Computed values

| formula | symmetry | case | theory | remark | result |
|---|---|---|---|---|---|
| m-hafnia | - | Lu replacing Hf complexed with Sr replacing Hf | hybrid DFT (HSE06) | the host may rearrange around Lu_Hf–Sr_Hf(0); the host may rearrange around Sr_Hf(+1) | binding energy (positive if they attract) (Lu_Hf(-1) + Sr_Hf(+1) → Lu_Hf–Sr_Hf(0)) 0.80 eV |
| monoclinic zirconium dioxide | P21/c, monoclinic | Ga replacing Zr complexed with an O-site vacancy | PBE0 | - | binding energy (positive if they attract) (Ga_Zr(0) + v_O(+2) → Ga_Zr–v_O(+2)) 0.89 eV; binding energy (positive if they attract) (Ga_Zr(-1) + v_O(+2) → Ga_Zr–v_O(+1)) 1.21 eV; binding energy (positive if they attract) (Ga_Zr(-1) + v_O(0) → Ga_Zr–v_O(-1)) 1.42 eV; binding energy (positive if they attract) (Ga_Zr(-1) + v_O(-1) → Ga_Zr–v_O(-2)) 1.34 eV |